Calculated properties

Calculations on Ni substituting for Zr in Zr3O (space group P6322) (1 in 18) with r²SCAN yield a substitution energy of 1.5 eV.
With GGA-PBEsol, we obtain for S-site P (P$_{\mathrm{S}}$) (site 2 of 3) in lanthanum disulphide (space group Pnma, no. 62) (sublattice concentration 1/32) (remark: doubtful: the cell isn't fully relaxed) a substitution energy of 0.9 eV.
Calculations on Ga-site Sb (Sb$_{\mathrm{Ga}}$) (site 1 of 2) in hexagonal digallium trisulfide (sublattice concentration 1/12) with GGA-PBEsol yield a substitution energy of 1.9 eV.
Calculations on Ti-site W (W$_{\mathrm{Ti}}$) in Pd$_{9}$TiMg$_{2}$ (space group P4/mmm, no. 123) (sublattice concentration 1/4) with SevenNet-0 (machine-learned potential) yield a substitution energy of 2.4 eV.
Calculations on Pt-site Ni (Ni$_{\mathrm{Pt}}$) in Pt$_{2}$IrTi (space group P4/mmm, no. 123) (sublattice concentration 1/16) with PET-OMat-S (machine-learned potential) yield a substitution energy of 0.5 eV.
With GGA-PBEsol, we obtain for Al-site Sn (Sn$_{\mathrm{Al}}$) in AlNi$_{3}$Co$_{3}$Nb (space group Amm2, no. 38) (sublattice concentration 1/4) a substitution energy of 1.0 eV.
With MACE-MPA-0 (machine-learned potential), we obtain for Co-site Au (Au$_{\mathrm{Co}}$) (4-fold site) in Fe2P-type dicobalt phosphide (sublattice concentration 1/18) a substitution energy of 2.5 eV.
With HSE, we obtain for Br substituting for S in WC-type HfS (space group P-6m2) (1 in 18) (remark: doubtful: it includes the strain energy of another functional's geometry) a substitution energy of 3.4 eV.